Compound & Space group & Method & Result \\
\hline
Ti₃Al & I4/mmm & DFT (r2SCAN) & mean Bader basin volume (Ti) 15.0 Å³; mean Bader basin volume (Al) 22.1 Å³ \\
ZnIn4 & I4/mmm & DFT (r2SCAN) & mean Bader basin volume (Zn) 18.2 Å³; mean Bader basin volume (In) 25.3 Å³ \\